Computed values

1. the aqueous cleavage of the Si-O bond of Si(OH)3-OSi(OH)2F (a cluster model of SiO2) by water, 3 further explicit waters, in pure water, associative path: PBE0-D3(BJ)/SMD//B3LYP-D4 (remark: this method missed its lab check; in ωB97M-V/SMD it lies below a neighboring minimum, so is no barrier from that side) Gibbs energy of the second transition state relative to the separated reactants (H transfer, 25 °C) 66.5 kJ/mol, Gibbs energy of the third transition state relative to the separated reactants (Si-O breaks and H transfer, 25 °C) 67.6 kJ/mol
2. polar Pca2₁ HfO2 containing Be on 3.12% of cation sites together with compensating O-site vacancies on 1.56% of O sites, uniform cation-plane-crossing switching path through Pbcm (oxygen crosses), (001) film, ε_biax = -2%, one quasirandom Hf31BeO63 cell: DFT (r2SCAN) (remark: the same calculation in r2SCAN+rVV10 missed its lab check; real films switch at far lower fields) intrinsic coercive field from the path's steepest slope (forward) 21.7 MV/cm, intrinsic coercive field from the path's steepest slope (backward) 19.9 MV/cm
3. V_O defect in the interface region of a-SiO2 on a-InGaZnO4, 5.6 Å into the a-SiO2 from interface 2: hybrid DFT (HSE06) (remark: one site in one model; a metastable level; this method missed its lab check) transition level above valence band of amorphous InGaZnO4 (+1/0) 0.64 eV
4. vacant Ge site near the interface between a SiO2 layer and the underlying Si0.75Ge0.25(110) held at the in-plane lattice constant of Si, interface 1, 2.8 Å into Si0.75Ge0.25, 4×Si coordination: DFT (r2SCAN) (remark: one site in one model; one charge is only metastable; a nearby site is lower; a lower state of another sort isn't counted; includes a wider rearrangement of the stack; not converged with the cell's size; the same calculation in HSE06 missed its lab check) transition level above valence band of Si0.75Ge0.25 (+1/0) -0.55 eV
5. amorphous indium gallium zinc oxide with an atomic ratio of In:Ga:Zn = 1:3:6, O atom (bonded to 1 Ga and 2 Zn at 1.82 to 1.97 Å), quenched sample no. 6, free of defects: LAK on r2SCAN geometries (remark: such values missed their lab check; a learned potential made the glass; the sign means little, as η is near 1) quadrupole coupling C_Q of ¹⁷O -4.31 MHz
6. ZnSnO3 in non-crystalline form, reaction Sn-O + H2O → Sn-OH + H-O of one molecule with one Sn-O bond, at one 2.02 Å bond picked for a low transition state, with the attacked Sn bonded to 5 O, and the leaving O to 1 Zn and 2 Sn at angles of 117° and 141° to the bond, at the transition state: r2SCAN+rVV10 (remark: a learned potential made the glass; other bonds change too) distance from the attacked Sn to the leaving O 2.71 Å, distance from the attacked Sn to the molecule's O 3.17 Å, distance from the molecule's O to the transferred H 1.05 Å, distance from the leaving O to the transferred H 1.38 Å
7. amorphous In-Ga-Zn oxide (In:Ga:Zn = 4:1:1), nearest metal to an H on metal at interstitial H (charge -1): HSE06 ΔSCF on r2SCAN geometries (remark: not checked against measurements; a learned potential made the glass; without the cell's charged background, about 0.2 eV higher per unit of positive charge; some sites include a lasting rearrangement of the glass; most sites probably have a lower form) core-level Zn 2p binding-energy shift (relative to its element's mean in the defect-free film, mean over 10 sites where that is Zn) 0.01 eV, core-level Zn 2p binding-energy shift (relative to its element's mean in the defect-free film, lowest of 10 sites where that is Zn) -0.28 eV, core-level Zn 2p binding-energy shift (relative to its element's mean in the defect-free film, highest of 10 sites where that is Zn) 0.35 eV, core-level Zn 2p binding-energy shift (relative to its element's mean in the defect-free film, mean over the 7 sites where it's bonded to 3 O and 1 H) -0.07 eV, core-level Zn 2p binding-energy shift (relative to its element's mean in the defect-free film, mean over the 3 sites where it's bonded to 4 O and 1 H) 0.17 eV
8. ZnSe (F-43m) with a substitutional arsenic concentration of 1.4×10²¹ cm⁻³ (6.25% of the selenium sublattice), periodically doped with neutral impurities, r2SCAN cell parameters from before doping, excluding SOC: LAK on r2SCAN geometries (remark: not checked against measurements) dopant scattering potential for holes (rms matrix element times cell volume, between states 0.78 Å⁻¹ apart and 0.21 eV from the band edge) 150 eV Å³
9. DB_Si (back-bonded to 1 Ge + 1 O + 1 Si) in the near-interface region of SiO2/Si0.5Ge0.5(001) with Si0.5Ge0.5 strained in plane to Si, 0.7 Å into the Si0.5Ge0.5 from interface 2, total charge -1, reaction: Si-H → H in one of that atom's back bonds: HSE06 + transition-state theory with a kT/h prefactor (remark: one path at one site in one model; a carrier stays in the bands, so the reacting atoms have another charge; this method missed its lab check) log10 of the zero-point-corrected forward rate per second (at 125 °C) -10.7, log10 of the zero-point-corrected forward rate per second (at 400 °C) -0.8
10. hydroxylated anatase TiO2(001), with 4.7 terminal OH per nm², surface Ti atom (bonded to 5 O, and to N of the adsorbate; 1.5 Å below the adsorbate-free surface's top heavy atom) beside intact adsorbed SiMe2(NMe2)2, coverage 0.78 per nm²: HSE06 ΔSCF on r2SCAN+rVV10 geometries (remark: its lab check passed, but had no case like this; the real surface's full reconstruction is left out; at best metastable, as a reacted form is lower; less sure, as electrons probably drifted into a level that the hole pulls down; less sure for a transition metal in a compound) core-level Ti 2p3/2 binding-energy shift (relative to the substrate's own line) -0.25 eV
11. amorphous indium gallium zinc oxide with an atomic ratio of In:Ga:Zn = 2:3:1, O atom (bonded to 2 Ga; 3.94 Å from the defect) at interstitial H (charge +1; as a hydroxyl; nearest metals Zn at 2.3 Å, Zn at 2.4 Å, Ga at 2.4 Å, Ga at 2.5 Å and In at 3.0 Å): DFT (r2SCAN) (remark: such values missed their lab check; a learned potential made the glass) quadrupole coupling C_Q of ¹⁷O -4.65 MHz, field-gradient asymmetry η 0.65
12. pristine NiO(100) surface, etch step SOCl2(g) → Cl (on 1 Ni) + SOCl (on 2 Ni and 1 O), with the surface's Ni-O parted (SOCl2 breaking its S-Cl bond), cell area 1.38 nm²: r2SCAN+rVV10 (remark: not checked against measurements; no Hubbard U; other bonds change too) energy of the same dissociation (from the separated reactants to its lowest product found, which may be bonded otherwise than in the equation) -1.80 eV
13. O-vacancy–H complex near the interface of HfO2 on SiO2 on Si(001), depth 0.1 Å into a-SiO2 above interface 1, the upper Si(001) face: HISS (remark: one site in one model; the same calculation in HSE06 missed its lab check) transition level above valence band of Si (+1/-1) 1.07 eV
14. beta-silicon nitride, Al_Si–Si_N complex, nitrogen site having 3 silicon neighbours, mean distance 1.73 Å, excess of spin-up over spin-down worth 0 μB at charge 0 and 1 μB at charge -1, charge -1 relaxed to a metastable form: DFT (r2SCAN) (remark: one charge is never the lowest (negative U); the pair isn't bound at some charges; the carrier changes its orbital on the way; such barriers missed their lab check, and real ones can be far lower) Marcus capture barrier (electron capture at charge 0) 0.01 eV
15. Ni3Sn4 (C2/m), Ni3Sn4-type structure, axes b < c < a, β = 105°, in shear on (100) along [010], other stresses relaxed: DFT (r2SCAN) volume change (at 21% shear strain) 2.6 %, volume change (at 24.5% shear strain) 3.6 %, volume change (at 26.2% shear strain) 4.2 %, volume change (at 28% shear strain) 5.0 %
16. hexagonal La2O3 (P-3m1), Al on La's site next to Al on La's site, charge +1, spin 1/2, about C1 symmetry, nucleus: Al with 4 O at 1.77 to 1.85 Å and 1 Al at 2.65 Å, part of the defect, 3.35 Å from the atom with the most spin: r2SCAN on HSE06 geometries (remark: the isotropic part lacks core polarization) isotropic ²⁷Al hyperfine coupling a -2.07 MHz, axial ²⁷Al hyperfine coupling b (A∥ = a + 2b) 0.50 MHz